formula & symmetry & system & method & remark & result & experimental value \\
\hline
monoclinic ordered In0.4Ga0.6As0.2Sb0.8 & Cm & neutral Ga vacancy (site 3 of 3), vs. pure elements, 30 atoms/cell & DFT-LDA & doubtful: it includes the strain energy of another functional's geometry & energy of formation 2.33 eV & - \\
monoclinic Ga2S3 & Cc & - & PET-OMat-S+D3(BJ) (machine-learned potential) & - & formation enthalpy -0.77 eV atom⁻¹ & formation enthalpy -516.3 kJ/mol (298 K) \\
MoPt5 & - & slab cut parallel to the (010) plane, thickness ≈ 12 Å, Au substituted for the outermost Pt & DFT (PBEsol) & - & mean nearest-neighbour distance 2.713 angstrom; thickness between the outermost atoms 9.971 angstrom; nearest-neighbor distance between a substituted site and the rest of the film 2.828 angstrom & - \\
Fe3Al2Si & P63/mmc & neutral Fe vacancy, 36-atom cell, from the pure elements & r2SCAN meta-GGA & doubtful & energy of formation 1.57 eV & - \\
V2W & P-3m1 & (10-10) surface, 14.7 Å film & v2-sregTM & - & mean density of states in a window of roughly ±0.2 eV centred on EF 1.282 states/eV per atom & - \\
monoclinic PdGa3Sn & P21/m & (010)-oriented surface, 5.8 Å slab & HSE06 hybrid DFT & doubtful & mean density of states in a window of roughly ±0.2 eV centred on EF 0.312 states/eV per atom & - \\
tetragonal BaCaZn & P4/mmm & - & r2SCAN+SOC & doubtful: it includes the strain energy of another functional's geometry & formation enthalpy -0.12 eV atom⁻¹ & - \\
cubic CoAlSi & F-43m & - & PBEsol+DMFT & - & max. long-lived d moment (PM state) 0.100 μB; instantaneous d-shell moment (maximum over sites) 1.289 μB & - \\
triclinic RuSi4P4 & P1 & Sn substitutional on P (site 4 of 4), 1 out of 24 & PET-MAD-S 1.6 (machine-learned potential) & - & ΔE_sub 2.56 eV & - \\
trigonal GdPdIn & P31m & - & HSE06 hybrid DFT & - & mean density of states in a window of roughly ±0.4 eV centred on EF 0.477 states/eV per atom; spin polarization near the Fermi level -4.15 %; highest spin magnetic moment among all atomic sites 7.198 μB & - \\
orthorhombic Hf5Ga2Sb & Fmmm & As substitutional on Sb, 1 out of 4 & r2SCAN meta-GGA & - & mean density of states in a window of roughly ±0.4 eV centred on EF 0.914 states/eV per atom & - \\
WAl12 & Im-3 & Si substituting for Al, 1 in 24 & PET-OMAD-S (machine-learned potential) & - & ΔE_sub 0.06 eV & - \\